Simulation summary

crystal; symmetry; system; theory; remark; surface energy [J/m²]
B5P2AsSb2; R3m; (11-20) facet, film thickness 3.4 Å; DFT-HSE06; doubtful: it includes the strain energy of another functional's geometry; 0.94